First-principles data

Cr(III)-doped Rb2NaAlF6 pressurized to 8 GPa
functional: VASP and PySCF (embedded CASSCF)
²E level: 2.440 eV
Stokes shift of the ⁴T_2 state: 0.281 eV
emission energy: 1.701 eV

K2NaScF6 doped with trivalent chromium
functional: embedded-cluster CASCI(3,5) on r2SCAN orbitals
²E level: 1.965 eV
Stokes shift of the ⁴T_2 state: 0.346 eV
emission energy: 1.418 eV

Cr(III)-doped Cs2NaInCl6 pressurized to 1 GPa
functional: our DFT code and PySCF (periodic CASCI)
²E level: 1.679 eV
⁴A_2g → ⁴T_2g absorption peak: 1.423 eV
emission energy: 1.068 eV

Cs2KInBr6 doped with trivalent molybdenum
functional: embedded-cluster CASCI(3,5) on r2SCAN orbitals
²E level: 1.237 eV
⁴A_2g → ⁴T_2g absorption peak: 2.354 eV
Stokes shift of the ⁴T_2 state: 0.510 eV
emission energy: 1.237 eV

Rb2NaScCl6:Cr³⁺ at 1 GPa
functional: embedded-cluster CASCI(3,5) on r2SCAN orbitals
²E level: 1.729 eV
⁴A_2g → ⁴T_2g absorption peak: 1.427 eV
emission energy: 1.108 eV

Cr(III)-doped K2NaAlF6 pressurized to 7 GPa
functional: embedded-cluster CASCI(3,5) on r2SCAN orbitals
²E level: 1.961 eV
Stokes shift of the ⁴T_2 state: 0.299 eV
emission energy: 1.741 eV

Mn⁴⁺-doped Cs2SiF6 at 1 GPa
functional: our DFT code and PySCF (periodic CASCI)
²E level: 1.800 eV
Stokes shift of the ⁴T_2 state: 0.430 eV
emission energy: 1.800 eV

Cs2KScF6:Cr³⁺ at 2.7 GPa
functional: VASP and PySCF (embedded CASSCF)
²E level: 2.445 eV
Stokes shift of the ⁴T_2 state: 0.313 eV
emission energy: 1.486 eV

Cs2NaScCl6 doped with trivalent chromium
functional: VASP and PySCF (embedded CASSCF)
²E level: 2.371 eV
⁴A_2g → ⁴T_2g absorption peak: 1.481 eV
emission energy: 1.172 eV

Cr(III)-doped Cs2LiInF6 pressurized to 3 GPa
functional: our DFT code and PySCF (periodic CASCI)
²E level: 1.930 eV
⁴A_2g → ⁴T_2g absorption peak: 1.875 eV
Stokes shift of the ⁴T_2 state: 0.533 eV
emission energy: 1.342 eV